Simulation summary

Q: What does r2SCAN+rVV10 give for InCsSe2 in #122?
A: The E_form is -1.10 eV atom⁻¹.

Q: What does r2SCAN meta-GGA give for LiCuHfS3 in Cmc21?
A: The E_form is -1.37 eV atom⁻¹.

Q: What does rev-vdW-DF2 give for SnK2As2S6 in #147?
A: The E_form is -0.66 eV atom⁻¹.

Task: estimate the r2SCAN meta-GGA result for CaBaF4 in #36.
Answer: E_form -4.14 eV atom⁻¹